First-principles data

near-interface Si dangling bond backed by three C, SiO2 on 4H-SiC(11-20), depth 0.8 Å in 4H-SiC, interface 2 by HSE06 hybrid DFT (remark: one site in one model; this method failed its lab check) => vertical charge transition level (charge +1 to 0) above the valence-band maximum of 4H-SiC 2.44 eV, structural relaxation energy after vertical charging, q = +1 to q = 0 0.75 eV, vertical charge transition level (charge 0 to +1) above the valence-band maximum of 4H-SiC 0.81 eV, structural relaxation energy after vertical charging, q = 0 to q = +1 0.88 eV, configuration-coordinate difference ΔQ between the +1 and 0 charge states 1.8 amu^½ Å